IGZO in R3m, no. 160, gold at the indium position, modeled as ordered, uncharged defect
functional: r2SCAN meta-GGA
distance of the gold atom from its nominal lattice position: 0.02 Å

isolated F atom on unsupported monolayer WSe2 (1H phase) with one upper-surface Se vacancy, where it lands from below
functional: rev-vdW-DF2 on r2SCAN+rVV10 geometries
net spin moment: 1 μB

Ru at the Σ9 (221)[1-10] symmetric tilt grain boundary in fcc Rh, 1.15 solutes per nm² of boundary
functional: RPBE
remark: the same calculation in r2SCAN missed its lab check
min. E_seg, E(most stable segregation site) − E(most stable site in bulk Rh): -0.05 eV

Ca2Pt2Cd in Immm, no. 71, (100) single crystal, in-plane transport perpendicular to [010], fully diffuse surface scattering (p = 0)
functional: r2SCAN + a Boltzmann size-effect model
remark: not checked against measurements; its bulk resistivity comes from a calculation that missed its lab check
resistivity at 295 K for a film thickness of 5 nm: 24.0 micro-ohm cm
resistivity at 295 K for a film thickness of 10 nm: 19.4 micro-ohm cm
resistivity at 295 K for a film thickness of 20 nm: 16.7 micro-ohm cm

zinc-blende cadmium(II) telluride, defect pair of a vacancy on the cadmium sublattice and hydrogen at an interstitial site, charge +1, atom: Te with 1 H at 1.67 Å and 3 Cd at 2.90 to 2.92 Å, 1.7 Å from the defect
functional: HSE06 ΔSCF on r2SCAN geometries
remark: such values missed their lab check, which had only other elements
Te 3d XPS chemical shift relative to the defect-free host: 1.15 eV

Fe lattice diffusion in face-centred cubic Al
functional: DFT (PBEsol)
remark: the same calculation in r2SCAN missed its lab check
excess energy of Fe on a substitutional site over the most favorable Fe configuration there: 0.00 eV
energy of substitutional Fe paired with an Al-site vacancy, relative to the lowest-energy Fe state there: 0.75 eV
excess energy of interstitial or interstitialcy Fe over the most favorable Fe state there: 1.04 eV

dangling bond on a Ge atom bound to three Si atoms in the vicinity of the unstrained Si0.75Ge0.25(001)–SiO2 interface, 0.5 Å into the Si0.75Ge0.25 from interface 2, total charge 0, reaction: Ge• + H2O → Ge-OH + H
functional: r2SCAN meta-GGA
remark: one path at one site in one model; the released atom ends up bonded, not free; an end point may not be fully relaxed; not checked against measurements
forward reaction barrier: 1.78 eV

(0001) face of wurtzite-structure ZnO after hydroxylation, carrying 5.6 OH bridges per nm², surface Zn atom (bonded to 3 O, and to C of the adsorbate; 1.0 Å below the adsorbate-free surface's top heavy atom) beside reacted AlEt3 (split into C4H10Al (on O) and C2H5 (on Zn)), adsorbed at an areal density of 0.92/nm²
functional: HSE06 ΔSCF on r2SCAN+rVV10 geometries
remark: its lab check passed, but had no case like this; the slab has an unscreened polarization field; the slab's own field lowers the top's lines by roughly 0.2 eV against the substrate's; other products may be lower
ΔBE(Zn 2p3/2) vs. the substrate peak: -0.36 eV

amorphous gallium zinc oxide with an atomic Ga:Zn ratio of 1:1, O atom (bonded to 2 Ga and 1 Zn at 1.83 to 1.99 Å), undefected host, quenched structure no. 4
functional: r2SCAN with semicore states
remark: such values missed their lab check; a learned potential made the glass; the sign means little, as η is near 1
C_Q(¹⁷O): -4.80 MHz

amorphous InGaZnO_x (In/Ga/Zn molar ratio 4/1/1), In atom (bonded to 6 O; 3.98 Å from the defect) at an O vacancy with one H 3.5 Å away (charge -1; as H on metal; the missing O was bonded to 2 In and 1 Ga; the metals nearest to the vacant site are In at 1.7 Å, In at 1.8 Å, In at 2.1 Å, In at 3.0 Å and In at 3.6 Å)
functional: HSE06 on r2SCAN geometries
remark: such values missed their lab check, which had only other elements; a learned potential made the glass; it may ionize in a larger cell; metals trap two of the electrons, and in HSE06 such forms are almost never as stable as charge +1
¹¹⁵In nuclear quadrupole coupling constant (C_Q): 177 MHz

amorphous indium gallium oxide with an atomic In:Ga ratio of 1:5, O atom (neighbours Ga at 1.88 Å (which has 4 O), Ga at 1.92 Å (5 O), Ga at 1.92 Å (5 O)), quenched, defect-free, sample ID 4, 1 eV broadening applied, energy calibrant: measured ZnO peak
functional: r2SCAN with a full core hole
remark: not checked against measurements; a learned potential made the glass
O K-edge XAS peak cross-section (1st of 3 peaks): 1.21 Mb
cross section at the 2nd of 3 maxima in the O K-edge NEXAFS: 0.90 Mb
O K-edge absorption cross section at the 3rd of 3 peaks: 0.78 Mb

one yttrium atom on an unsupported 1H-phase MoTe2 monolayer with one tellurium vacancy on the upper side
functional: r2SCAN+rVV10
remark: this method missed its lab check
E_bind at the most favourable binding site, free-atom reference, positive when bound: 5.93 eV
adsorption energy at the most stable site relative to bulk Y, negative if more stable than the bulk: -1.59 eV
energy change from an adatom on the pristine sheet to the most stable site: -3.91 eV

Ir(C2H4)2Cp adsorbed on Ir(211)
functional: detailed balance with unit sticking on r2SCAN+rVV10//rev-vdW-DF2
remark: the same calculation in rev-vdW-DF2 missed its lab check on binding energies; an adsorbate's ring lies on the surface, and has nearly left its metal; some starts fell apart, so it may be short-lived
log10(k_des/s⁻¹) at 200 °C: -42.2
log10(k_des/s⁻¹) at 300 °C: -31.5
log10(k_des/s⁻¹) at 400 °C: -24.1

fourth TS on the aqueous pathway for OH⁻-induced Si–N bond cleavage in the Si(NH2)2(OH)–NHSiH3 cluster representing silicon nitride, 4 further explicit waters, etchant at 1 mol/L, associative path; at this point: H transfer
functional: B3LYP-D4/C-PCM
length of the Si–N bond to the leaving group: 2.055 Å
imaginary-mode frequency νi (magnitude): 688 cm-1

wz-ZnO:Na,Al with 25% Na and 25% Al as percentages of all cation sites, 0 GPa, one Zn24Na12Al12O48 quasirandom supercell, lowest of the unconstrained ferroelectric switching paths found, 48 formula units
functional: DFT (PBEsol)
remark: not checked against measurements
polarization switching barrier: 18.7 meV per formula unit

zinc blende Zn0.67Mg0.33O with S on 2.08% of the anion sites, σ = 0, single SQS configuration, Zn32Mg16O47S
functional: r2SCAN+rVV10
remark: not checked against measurements
relative energy (wurtzite phase = 0): 26.9 meV per formula unit